First-principles data

Crystal  Space group  System  Functional  Remark  Result
reaction TiCpCl3(g) + 7/2 SiH4(g) → TiSi2(s) + CpH(g) + 3/2 SiCl2(g) + 13/2 H2(g)  -  -  r2SCAN+rVV10//rev-vdW-DF2  this method missed its lab check, putting depositions too far uphill  reaction energy without zero-point or thermal corrections 3.29 eV; Gibbs free energy of reaction at 200 °C and 1 bar partial pressure of each gas 0.49 eV; Gibbs free energy of reaction at 300 °C and 1 bar partial pressure of each gas -0.04 eV; Gibbs free energy of reaction at 400 °C and 1 bar partial pressure of each gas -0.58 eV
silver at the coincidence-lattice interface of molybdenum (110) with the nitrogen-terminated (111) face of TiN  -  substitution at the most compressed Mo site, coverage one solute per 0.98 nm², 14 and 13 surface cells matched, relative rotation 0.8°, TiN strained 0.2% and -2.7%  r²SCAN  not checked against measurements; an idealized interface, with no sites tried inside the TiN  energy of the segregated solute minus that of the solute on a substitutional site in bulk Mo 0.44 eV
the reaction cyclo[CCCHCHCH]* → CHCHCCCH* on Co/Si-terminated CoSi(100) precovered with 16.2 Si per nm²  -  1.17 nm² cell  RPBE//rev-vdW-DF2  the surface itself rearranges; the layer rearranges into a lower form than its reference; an adsorbed state may be short-lived; the barrier may be far too high, as the path may not begin at the reactant's lowest pose; the layer is metastable  reverse activation barrier from the adsorbed product 1.45 eV
Ni  Fm-3m  free-standing 0.2 nm thick (111) film, 1 atomic layer  RPBE on rescaled PBEsol geometries  -  g(E_F), electronic density of states per atom at the Fermi level 2.29 states/(eV atom)